Calculated properties

According to DFT (r2SCAN), Br4 F2 Hf3 Mo4 N6 S8 Zr3 (space group P3) has a K_0 of 35 GPa.